Simulation summary

formula, space group, case, functional, remark, result
SrMgAgAl2, Imm2, -, PBEsol, -, bulk modulus 54 GPa
MgZrZn₂, P4/mmm, -, SOGGA, -, computed band gap 0.00 eV
VP2, C2/m, +0.8% uniaxial strain along [001], r2SCAN+D3(BJ), -, "density of states within about 0.2 eV of the Fermi level 0.142 states/eV per atom; energy relative to the unstrained cell 0.929 meV/atom; uniaxial stress, positive in tension 2.691 GPa"
Ba₄Cl₃FAt₄, I4̄2m, -, r2SCAN+D3(BJ), -, electron effective mass 0.49 electron masses
Ga₃AlSb₄, P4̄m2, -, r2SCAN, -, density 5.178 g/cm³; mean distance to the nearest neighbour 2.659 Å; lattice constant a 4.350 Å; lattice constant c 12.26 Å; mean distance from the Sb site to its 4 nearest neighbours 2.660 Å
AlNbO₄, Cmmm, -, LDA, -, electron effective mass 0.83 electron masses
MgMn₃OTe₃, C2, -, HSE06, -, magnetic moment 0.00 μB per atom
MgZr₃N, Pmmm, -2.4% uniaxial deformation along [100], HSE06, -, "density of states within about 0.2 eV of the Fermi level 0.389 states/eV per atom; energy relative to the unstrained cell 7.648 meV/atom; uniaxial stress, positive in tension -5.326 GPa"
HfFe₅, F4̄3m, +1.2% uniaxial deformation along [110], PET-OMat-S (machine-learned potential), -, lowest optical phonon at the zone centre (negative if imaginary) 140.0 cm⁻¹
Al5P2AsSb2, I-4m2, -, PBEsol, without LO-TO splitting, highest zone-center phonon 414 cm⁻¹
Hf4AgCu, P4/mmm, -, PBEsol, -, bulk modulus 128 GPa
Hf₂SiB₆, P6/mmm, -, HSE06, -, computed band gap 0.00 eV